First-principles data

| Formula | Space group | Theory | Calculated min. direct gap [eV] |
|---|---|---|---|
| ordered Ga0.875Al0.125As | #115 | DFT (PBE) | 0.654 |